Computed values

* Pd in place of one Cu atom 4.1 Å below the Cu(111) surface: rev-vdW-DF2 height of the palladium atom over the uppermost atoms of the pristine surface -4.13 Å, off-center displacement of Pd 0.02 Å, distance from the palladium atom to its nearest copper neighbor 2.58 Å, net Bader charge of Pd -0.38 e, max. host atom displacement 0.06 Å